DFT results

hexagonal Nb₃S₄ (niobium sulfide) in P6₃/m, No. 176, copper substitutional on niobium (Cu_Nb), substituted fraction x = 1/12; HSE06; substitution energy: 2.45 eV